Simulation summary

r2SCAN+rVV10 run on orthorhombic TlAgNpSe3 [Cmcm, #63] finished: average Bader volume of Tl = 29.4 Å³, average Bader volume of Ag = 19.7 Å³, average Bader volume of Np = 20.1 Å³, average Bader volume of Se = 30.0 Å³
r2SCAN run on orthorhombic Y2MgPd2 [Immm, #71] finished: density of states at the Fermi energy = 0.62 per eV per atom
r2SCAN run on hexagonal BaCaGa2Si2 [P63/mmc, #194] finished: mean net atomic charge of Ba from Bader analysis = 1.13 e, mean net atomic charge of Ca from Bader analysis = 1.39 e, mean net atomic charge of Ga from Bader analysis = -0.39 e, mean net atomic charge of Si from Bader analysis = -0.87 e
r2SCAN run on tetragonal Ti4TaRh5 [P4/mmm, #123] finished: DOS at the Fermi level (SOC included) = 0.69 per eV per atom, E_coh with spin-orbit coupling = 5.98 eV per atom